Calculated properties

| Crystal | Symmetry | System | Theory | Remark | Result |
|---|---|---|---|---|---|
| α-cristobalite SiO2(101) surface with 4.9 single silanol groups per nm² | - | surface O atom (bonded to Si, and to Mo of the adsorbate; 0.4 Å below the adsorbate-free surface's top heavy atom) beside the adsorbed product of the step O-H* + Mo(NtBu)2(NMe2)2 → O-Mo(NtBu)2(NMe2)* + HNMe2, adsorption density 0.61 nm⁻² | r2SCAN on r2SCAN+rVV10 geometries | the product may have lower forms | Bader charge of O (ground state) -1.43 e; Bader charge of O (with the core hole, counting its charge) -0.84 e |
| titanium monosilicide | No. 62 | (010) surface plane, axes: 6.5 × 3.6 × 5.0 Å | RPBE//rev-vdW-DF2 | not checked against measurements | work function 3.85 eV |